DFT results

| Formula | Space group | Case | Theory | Remark | Energy of substitution [eV] |
|---|---|---|---|---|---|
| ordered CdS₀.₆Se₀.₄ | Cm | Te-for-S substitution (site 1 of 2), 1-in-9 replacement | PBEsol | - | 0.67 |
| Hf1 S4 V1 | P3̄m1 | Sb-for-Hf substitution, 1-in-6 replacement | HSE06+D3(BJ) | doubtful: it includes the strain energy of another functional's geometry | 5.53 |